Simulation summary

When ScMoFe (Imma) is calculated with SevenNet-0 (machine-learned potential) (remark: without LO-TO splitting), the highest phonon wavenumber at q = 0 (without LO–TO splitting) is 270 cm-1.
We ran DFT-PBEsol on Mg4GaSn5 (P4/mmm) (remark: without LO-TO splitting) and found that its highest phonon wavenumber at q = 0 (without LO–TO splitting) is 201 cm-1.
We ran MACE-MPA-0 (machine-learned potential) on Sn2BiScBa2O9 (Cmmm) (remark: without LO-TO splitting) and found that its highest phonon wavenumber at q = 0 (without LO–TO splitting) is 707 cm-1.
We ran PET-OMat-S (machine-learned potential) on W2LaSiGeC (P4mm) (remark: without LO-TO splitting) and found that its highest phonon wavenumber at q = 0 (without LO–TO splitting) is 562 cm-1.
When Mg5Ru4In (P4/mmm) is calculated with PET-OMat-S (machine-learned potential) (remark: without LO-TO splitting), the highest phonon wavenumber at q = 0 (without LO–TO splitting) is 362 cm-1.
We ran SevenNet-l3i5 (machine-learned potential) on GaInMn2 (P4/mmm) (remark: without LO-TO splitting) and found that its highest phonon wavenumber at q = 0 (without LO–TO splitting) is 200 cm-1.
We ran rVV10 on C10H2F4O2S (P-1) (at 2 GPa) (remark: without LO-TO splitting) and found that its highest phonon wavenumber at q = 0 (without LO–TO splitting) is 3225 cm-1.
We ran PET-OMAD-S (machine-learned potential) on GaTlLi2Se2Te2 (P1) (remark: without LO-TO splitting) and found that its highest phonon wavenumber at q = 0 (without LO–TO splitting) is 424 cm-1.
When AuPF6 (C2/c) is calculated with SevenNet-0 (machine-learned potential) (remark: doubtful: it relaxed to a cell whose proportions differ from the given one's by over 8%; without LO-TO splitting), the highest phonon wavenumber at q = 0 (without LO–TO splitting) is 904 cm-1.
We ran DFT-r2SCAN on MoNb (Pm-3m) (remark: without LO-TO splitting) and found that its highest phonon wavenumber at q = 0 (without LO–TO splitting) is 255 cm-1.
When Al4Ni2RhIr (R-3m) is calculated with PET-OMat-S (machine-learned potential) (remark: without LO-TO splitting), the highest phonon wavenumber at q = 0 (without LO–TO splitting) is 330 cm-1.
We ran PET-OMat-S (machine-learned potential) on Al4CuIr3La2 (P-4m2) (remark: without LO-TO splitting) and found that its highest phonon wavenumber at q = 0 (without LO–TO splitting) is 332 cm-1.
We ran r2SCAN+rVV10 on C12H4I4O2S4 (P-1) (P = 8 GPa) (remark: without LO-TO splitting) and found that its highest phonon wavenumber at q = 0 (without LO–TO splitting) is 3272 cm-1.
We ran MACE-MPA-0 (machine-learned potential) on Ga4Pd (Ccce) (remark: without LO-TO splitting) and found that its highest phonon wavenumber at q = 0 (without LO–TO splitting) is 184 cm-1.
We ran SevenNet-l3i5 (machine-learned potential) on Ni2CoTa (Pmmn) (remark: without LO-TO splitting) and found that its highest phonon wavenumber at q = 0 (without LO–TO splitting) is 248 cm-1.
We ran PET-OMat-S (machine-learned potential) on LiCuPdLa (R3m) (remark: without LO-TO splitting) and found that its highest phonon wavenumber at q = 0 (without LO–TO splitting) is 409 cm-1.
We ran PET-MAD-S 1.6 (machine-learned potential) on Cu3V2Ti2 (P3m1) (remark: without LO-TO splitting) and found that its highest phonon wavenumber at q = 0 (without LO–TO splitting) is 341 cm-1.
When Al2InScO6 (Cm) is calculated with DFT-PBEsol (remark: without LO-TO splitting), the highest phonon wavenumber at q = 0 (without LO–TO splitting) is 782 cm-1.
We ran SevenNet-l3i5 (machine-learned potential) on Ta4Li3RbO12 (Im-3) (remark: without LO-TO splitting) and found that its highest phonon wavenumber at q = 0 (without LO–TO splitting) is 849 cm-1.
We ran DFT-PBEsol on Al12Cr (Im-3) (remark: without LO-TO splitting) and found that its highest phonon wavenumber at q = 0 (without LO–TO splitting) is 368 cm-1.
When Co3AgCu3 (Imm2) is calculated with EAM (force field) (remark: without LO-TO splitting), the highest phonon wavenumber at q = 0 (without LO–TO splitting) is 287 cm-1.
We ran DFT-r2SCAN on α-Y2Si2O7 (P-1) (remark: without LO-TO splitting) and found that its highest phonon wavenumber at q = 0 (without LO–TO splitting) is 1041 cm-1.
We ran EAM (force field) on TaCo4Cu (F-43m) (remark: without LO-TO splitting) and found that its highest phonon wavenumber at q = 0 (without LO–TO splitting) is 457 cm-1.
When HgAuTi4C2 (P-6m2) is calculated with PET-OMAD-S (machine-learned potential) (remark: without LO-TO splitting), the highest phonon wavenumber at q = 0 (without LO–TO splitting) is 648 cm-1.
We ran MACE-MPA-0 (machine-learned potential) on IrSi2 (C2/m) (remark: without LO-TO splitting) and found that its highest phonon wavenumber at q = 0 (without LO–TO splitting) is 460 cm-1.
When C26H10F4S4 (P21/c) is calculated with r2SCAN+D3(BJ) (remark: without LO-TO splitting), the highest phonon wavenumber at q = 0 (without LO–TO splitting) is 3241 cm-1.
When AlTi3N2 MAX phase is calculated with HSEsol (remark: without LO-TO splitting), the highest phonon wavenumber at q = 0 (without LO–TO splitting) is 599 cm-1.
When Pt3Co7 (Amm2) is calculated with EAM (force field) (remark: without LO-TO splitting), the highest phonon wavenumber at q = 0 (without LO–TO splitting) is 282 cm-1.
When Cd4Pd2CaSrSi2 (C2) is calculated with PET-OMAD-S (machine-learned potential) (remark: without LO-TO splitting), the highest phonon wavenumber at q = 0 (without LO–TO splitting) is 303 cm-1.
We ran SevenNet-l3i5 (machine-learned potential) on BiSc7O4Te8 (I4mm) (remark: without LO-TO splitting) and found that its highest phonon wavenumber at q = 0 (without LO–TO splitting) is 549 cm-1.
When WMoRuNi (Pmm2) is calculated with DFT-PBEsol (remark: without LO-TO splitting), the highest phonon wavenumber at q = 0 (without LO–TO splitting) is 244 cm-1.
We ran PET-OMat-S+D3(BJ) (machine-learned potential) on Ba2Li4Sn2SeS5Te2 (Cm) (remark: without LO-TO splitting) and found that its highest phonon wavenumber at q = 0 (without LO–TO splitting) is 387 cm-1.